First-principles data

Ti5NbPd4 [P4/mmm]; r²SCAN; field gradient Vzz (Nb): 7.92 ×10²¹ V/m²; field gradient's asymmetry (Nb): 0.00; quadrupole coupling size (Nb): 61.3 MHz; highest NQR line (Nb): 10.2 MHz
Se5 Tl4 U1 [I4/m]; r2SCAN+rVV10; electrons per atom (filled shells, Se 4p): 4.3; band centre from the valence band top (filled shells, Se 4p): -1.79 eV
Hf2Zr3In3 [Immm]; r²SCAN (remark: metallic, and in good metals electrons carry most of the heat); bulk over shear modulus: 2.24; longitudinal sound speed: 4.27 km/s; transverse sound speed: 2.26 km/s; mean sound speed: 2.52 km/s; Debye temperature: 268 K; minimum lattice thermal conductivity: 0.62 W/(m K)
La2Pt3Si [Pmm2]; r²SCAN; field gradient Vzz (Si): 4.37 ×10²¹ V/m²; field gradient's asymmetry (Si): 0.16